DFT results

With r2SCAN0, we obtain for Y2Sc3AlN6 (C2) a calculated widest DOS gap near the Fermi level EF of 2.296 eV and a calculated electronic gap between occupied and empty levels of 2.296 eV.

Calculations on In substituting for Sn (InSn) in orthorhombic O3SnSr (No. 62) (25% In substitution) with SOGGA (remark: doubtful: the moment doesn't fit the electron count, so bands are partly filled on this k-mesh) yield a net spin magnetic moment per cell of 0.789 μB and a maximum local spin moment of 0.079 μB.